Crystal	System	Theory	Remark	Result
amorphous 1:3:6 indium-gallium-zinc oxide	O atom (bonded to 1 Ga and 3 Zn at 1.88 to 2.19 Å), defect-free, quenched sample 3	r²SCAN	such values missed their lab check; a learned potential made the glass	quadrupole coupling C_Q of ¹⁷O 2.51 MHz; field-gradient asymmetry η 0.79
amorphous oxide of In and Zn in the atomic ratio 2:1	O atom (bonded to 3 In at 2.10 to 2.15 Å), defect-free, quenched sample 1	LAK on r2SCAN geometries	such values missed their lab check; a learned potential made the glass	quadrupole coupling C_Q of ¹⁷O 4.64 MHz
amorphous 2:2:1 indium-gallium-zinc oxide	O atom (bonded to 2 In and 1 Ga at 1.92 to 2.18 Å), defect-free, quenched sample 3	HSE06 on r2SCAN geometries	such values missed their lab check; a learned potential made the glass	quadrupole coupling C_Q of ¹⁷O 4.59 MHz
amorphous InGaZnO₄ quenched at 3 K/ps	O atom (bonded to 1 In, 2 Ga and 1 Zn; 2.95 Å from the defect) at an O vacancy (charge +2; the missing O was bonded to 3 Ga; nearest metals Ga at 1.7 Å, Ga at 2.1 Å, Ga at 2.7 Å, Ga at 2.7 Å and In at 3.3 Å)	HSE06 on r2SCAN geometries	such values missed their lab check; a learned potential made the glass; includes a lasting rearrangement of the glass	quadrupole coupling C_Q of ¹⁷O -2.63 MHz
amorphous In-Ga-Zn oxide (In:Ga:Zn = 5:1:3)	O atom (bonded to 2 In, 1 Ga and 1 Zn at 1.95 to 2.34 Å), defect-free, quenched sample 4	HSE06 on r2SCAN geometries	such values missed their lab check; a learned potential made the glass	quadrupole coupling C_Q of ¹⁷O -2.07 MHz
amorphous Ga-Zn oxide (Ga:Zn = 1:2)	O atom (bonded to 1 Ga and 3 Zn at 1.87 to 2.11 Å), defect-free, quenched sample 2	r2SCAN with semicore states	such values missed their lab check; a learned potential made the glass	quadrupole coupling C_Q of ¹⁷O -2.31 MHz
amorphous 3:2:1 indium-gallium-zinc oxide	O atom (bonded to 2 In, 1 Ga and 1 Zn; 2.43 Å from the defect) at an O vacancy (charge 0; the missing O was bonded to 2 In and 2 Ga; nearest metals In at 1.9 Å, Ga at 2.2 Å, In at 2.3 Å, Ga at 2.4 Å and In at 2.9 Å)	HSE06 on r2SCAN geometries	such values missed their lab check; a learned potential made the glass	quadrupole coupling C_Q of ¹⁷O 3.15 MHz
amorphous 4:1:1 indium-gallium-zinc oxide	O atom (bonded to 3 In and 1 Zn; 3.08 Å from the defect) at an O vacancy (charge 0; the missing O was bonded to 4 In; nearest metals In at 1.6 Å, In at 2.0 Å, In at 2.2 Å, In at 2.6 Å and Ga at 3.7 Å)	r²SCAN	such values missed their lab check; a learned potential made the glass; it may ionize in a larger cell	quadrupole coupling C_Q of ¹⁷O 2.99 MHz; field-gradient asymmetry η 0.23
amorphous 1:1:2 indium-gallium-zinc oxide	O atom (bonded to 1 In, 1 Ga and 2 Zn; 3.27 Å from the defect) at interstitial H (charge -1; as H on metal; nearest metals Ga at 1.7 Å, In at 1.9 Å, Zn at 2.7 Å, In at 3.1 Å and Zn at 3.2 Å)	HSE06 on r2SCAN geometries	such values missed their lab check; a learned potential made the glass; usually not the lowest form at this charge	quadrupole coupling C_Q of ¹⁷O -3.64 MHz
amorphous 1:2:1 indium-gallium-zinc oxide	O atom (bonded to 1 In and 2 Ga; 3.95 Å from the defect) at an O vacancy holding two H (charge +2; as one H on metal and a hydroxyl; the missing O was bonded to 2 In, 1 Ga and 1 Zn; nearest metals Zn at 2.0 Å, Ga at 2.1 Å, In at 2.5 Å, In at 2.9 Å and Ga at 3.2 Å)	r²SCAN	such values missed their lab check; a learned potential made the glass	quadrupole coupling C_Q of ¹⁷O 4.84 MHz; field-gradient asymmetry η 0.40
amorphous 1:3:2 indium-gallium-zinc oxide	O atom (bonded to 2 Ga and 1 Zn; 2.69 Å from the defect) at an O vacancy (charge +2; the missing O was bonded to 3 Ga; nearest metals Ga at 1.9 Å, Ga at 1.9 Å, Ga at 2.4 Å, Zn at 2.7 Å and Zn at 3.1 Å)	HSE06 on r2SCAN geometries	such values missed their lab check; a learned potential made the glass	quadrupole coupling C_Q of ¹⁷O 6.34 MHz
amorphous In-Ga oxide (In:Ga = 3:1)	O atom (bonded to 2 In and 1 Ga; 2.42 Å from the defect) at interstitial H (charge -1; as a hydroxyl; nearest metals Ga at 2.5 Å, In at 2.6 Å, In at 2.9 Å, Ga at 3.0 Å and In at 3.1 Å)	r²SCAN	such values missed their lab check; a learned potential made the glass; metals trap two of the electrons, and in HSE06 such forms are almost never as stable as charge +1	quadrupole coupling C_Q of ¹⁷O 4.47 MHz; field-gradient asymmetry η 0.57
amorphous oxide of Ga and Zn in the atomic ratio 5:1	O atom (bonded to 3 Ga at 1.84 to 1.90 Å), defect-free, quenched sample 2	r²SCAN	such values missed their lab check; a learned potential made the glass	quadrupole coupling C_Q of ¹⁷O 4.43 MHz; field-gradient asymmetry η 0.51
amorphous 1:1:4 indium-gallium-zinc oxide	O atom (bonded to 1 Ga and 2 Zn; 3.68 Å from the defect) at an O vacancy holding one H (charge -1; as H on metal; the missing O was bonded to 4 Zn; nearest metals Zn at 1.1 Å, Zn at 1.6 Å, Zn at 2.2 Å, Zn at 3.2 Å and Zn at 3.3 Å)	LAK on r2SCAN geometries	such values missed their lab check; a learned potential made the glass; metals trap two of the electrons, and in HSE06 such forms are almost never as stable as charge +1; includes a lasting rearrangement of the glass	quadrupole coupling C_Q of ¹⁷O 4.96 MHz
amorphous 3:1:1 indium-gallium-zinc oxide	O atom (bonded to 3 In and 1 Ga at 1.88 to 2.38 Å), defect-free, quenched sample 1	r²SCAN	such values missed their lab check; a learned potential made the glass	quadrupole coupling C_Q of ¹⁷O -2.18 MHz; field-gradient asymmetry η 0.47
amorphous oxide of In and Zn in the atomic ratio 1:1	O atom (bonded to 3 In and 1 Zn at 1.95 to 2.16 Å), defect-free, quenched sample 3	LAK on r2SCAN geometries	such values missed their lab check; a learned potential made the glass; the sign means little, as η is near 1	quadrupole coupling C_Q of ¹⁷O 1.44 MHz
amorphous In-Ga oxide (In:Ga = 1:5)	O atom (bonded to 3 Ga; 3.54 Å from the defect) at interstitial H (charge -1; as a hydroxyl; nearest metals Ga at 2.6 Å, Ga at 2.6 Å, Ga at 2.7 Å, Ga at 2.8 Å and Ga at 2.8 Å)	r²SCAN	such values missed their lab check; a learned potential made the glass; metals trap two of the electrons, and in HSE06 such forms are almost never as stable as charge +1; includes a lasting rearrangement of the glass	quadrupole coupling C_Q of ¹⁷O 4.70 MHz; field-gradient asymmetry η 0.10
amorphous oxide of In and Zn in the atomic ratio 1:3	O atom (bonded to 3 In and 1 Zn; 3.09 Å from the defect) at an O vacancy holding one H (charge -1; as H on metal; the missing O was bonded to 1 In and 3 Zn; nearest metals Zn at 2.0 Å, Zn at 2.1 Å, Zn at 2.4 Å, In at 2.5 Å and Zn at 3.1 Å)	r²SCAN	such values missed their lab check; a learned potential made the glass; it may ionize in a larger cell; metals trap two of the electrons, and in HSE06 such forms are almost never as stable as charge +1; includes a lasting rearrangement of the glass	quadrupole coupling C_Q of ¹⁷O 1.26 MHz; field-gradient asymmetry η 0.54
amorphous 5:1:6 indium-gallium-zinc oxide	O atom (bonded to 2 In and 2 Zn; 2.97 Å from the defect) at interstitial H (charge -1; as H on metal; nearest metals In at 1.9 Å, In at 1.9 Å, In at 2.8 Å, Zn at 3.0 Å and Zn at 3.2 Å)	r²SCAN	such values missed their lab check; a learned potential made the glass; usually not the lowest form at this charge	quadrupole coupling C_Q of ¹⁷O 4.03 MHz; field-gradient asymmetry η 0.24
amorphous 3:1:2 indium-gallium-zinc oxide	O atom (bonded to 3 In and 1 Zn; 3.35 Å from the defect) (the higher in coupling of 2 such) at interstitial H (charge -1; as a hydroxyl; nearest metals Zn at 2.4 Å, Zn at 2.4 Å, Zn at 2.5 Å, In at 2.8 Å and In at 2.9 Å)	HSE06 on r2SCAN geometries	such values missed their lab check; a learned potential made the glass; metals trap two of the electrons, and in HSE06 such forms are almost never as stable as charge +1	quadrupole coupling C_Q of ¹⁷O 1.65 MHz
amorphous form of Ga₂O₃	O atom (bonded to 3 Ga at 1.84 to 1.87 Å), defect-free, quenched sample 3	r²SCAN	such values missed their lab check; a learned potential made the glass	quadrupole coupling C_Q of ¹⁷O 5.80 MHz; field-gradient asymmetry η 0.32
amorphous 1:4:1 indium-gallium-zinc oxide	O atom (bonded to 1 In, 1 Ga and 1 Zn; 3.40 Å from the defect) at interstitial H (charge -1; as a hydroxyl; nearest metals Ga at 2.6 Å, In at 2.7 Å, In at 2.8 Å, In at 2.9 Å and Zn at 2.9 Å)	r²SCAN	such values missed their lab check; a learned potential made the glass; metals trap two of the electrons, and in HSE06 such forms are almost never as stable as charge +1; includes a lasting rearrangement of the glass	quadrupole coupling C_Q of ¹⁷O 2.46 MHz; field-gradient asymmetry η 0.48
amorphous In-Ga oxide (In:Ga = 1:2)	O atom (bonded to 1 In and 2 Ga at 1.81 to 2.07 Å), defect-free, quenched sample 2	HSE06 on r2SCAN geometries	such values missed their lab check; a learned potential made the glass; the sign means little, as η is near 1	quadrupole coupling C_Q of ¹⁷O 5.28 MHz
amorphous oxide of In and Ga in the atomic ratio 1:1	O atom (bonded to 3 Ga at 1.80 to 1.99 Å), defect-free, quenched sample 1	r²SCAN	such values missed their lab check; a learned potential made the glass	quadrupole coupling C_Q of ¹⁷O 5.18 MHz; field-gradient asymmetry η 0.43
amorphous 2:1:2 indium-gallium-zinc oxide	O atom (bonded to 2 Ga and 1 Zn at 1.81 to 1.93 Å), defect-free, quenched sample 3	r²SCAN	such values missed their lab check; a learned potential made the glass	quadrupole coupling C_Q of ¹⁷O 4.38 MHz; field-gradient asymmetry η 0.53
amorphous In-Zn oxide (In:Zn = 1:2)	O atom (bonded to 3 In and 1 Zn; 3.77 Å from the defect) at an O vacancy holding two H (charge 0; as two H on metals; the missing O was bonded to 4 In; nearest metals In at 2.3 Å, In at 2.6 Å, In at 2.6 Å, In at 2.8 Å and Zn at 3.0 Å)	HSE06 on r2SCAN geometries	such values missed their lab check; a learned potential made the glass	quadrupole coupling C_Q of ¹⁷O 2.40 MHz
amorphous 2:1:1 indium-gallium-zinc oxide	O atom (bonded to 2 In and 1 Zn; 3.46 Å from the defect) at interstitial H (charge -1; as a hydroxyl; nearest metals Zn at 2.5 Å, Ga at 2.8 Å, In at 2.8 Å, In at 3.0 Å and In at 3.0 Å)	r²SCAN	such values missed their lab check; a learned potential made the glass; it may ionize in a larger cell; metals trap two of the electrons, and in HSE06 such forms are almost never as stable as charge +1; the sign means little, as η is near 1	quadrupole coupling C_Q of ¹⁷O -4.75 MHz; field-gradient asymmetry η 0.98
amorphous 2:3:1 indium-gallium-zinc oxide	O atom (bonded to 1 In, 1 Ga and 2 Zn; 3.34 Å from the defect) at an O vacancy (charge 0; the missing O was bonded to 1 In and 3 Ga; nearest metals In at 1.8 Å, Ga at 2.0 Å, Ga at 2.3 Å, Ga at 2.3 Å and Zn at 3.5 Å)	r²SCAN	such values missed their lab check; a learned potential made the glass; the sign means little, as η is near 1	quadrupole coupling C_Q of ¹⁷O 3.62 MHz; field-gradient asymmetry η 0.96
amorphous 2:1:3 indium-gallium-zinc oxide	O atom (bonded to 2 In and 2 Zn; 3.52 Å from the defect) at an O vacancy (charge 0; the missing O was bonded to 2 In and 2 Zn; nearest metals Zn at 1.6 Å, In at 1.7 Å, In at 2.4 Å, Zn at 2.4 Å and Zn at 3.7 Å)	LAK on r2SCAN geometries	such values missed their lab check; a learned potential made the glass; the sign means little, as η is near 1	quadrupole coupling C_Q of ¹⁷O -1.75 MHz